Simulation summary

formula; system; method; remark; result
free-standing (-111) slab of monoclinic (P21/c) Hf0.5Zr0.5O2 with 5 cation layers; Hf and Zr in alternate planes, at -3% biaxial strain, bare; r²SCAN+rVV10; this method missed its lab check; "bulk-referenced out-of-plane strain between cation planes 1 and 2 (labeled from the higher-vacuum-level side) 1.5 %; bulk-referenced out-of-plane strain between cation planes 2 and 3 (labeled from the higher-vacuum-level side) 1.6 %; bulk-referenced out-of-plane strain between cation planes 3 and 4 (labeled from the higher-vacuum-level side) 1.7 %; bulk-referenced out-of-plane strain between cation planes 4 and 5 (labeled from the higher-vacuum-level side) 1.5 %"
free-standing (101) slab of polar orthorhombic (Pca21) HfO2 with 8 cation layers; polar axis c, with 3 × (O added as a peroxide) on each face per 36 Å² cell; r²SCAN+rVV10; not checked against measurements; "Δd_1,2/d_bulk (cation layers counted from the positive-polarization face) -7.5 %; Δd_2,3/d_bulk (cation layers counted from the positive-polarization face) 13.0 %; Δd_3,4/d_bulk (cation layers counted from the positive-polarization face) 4.8 %; Δd_4,5/d_bulk (cation layers counted from the positive-polarization face) -0.4 %; Δd_5,6/d_bulk (cation layers counted from the positive-polarization face) 5.9 %; Δd_6,7/d_bulk (cation layers counted from the positive-polarization face) 1.7 %"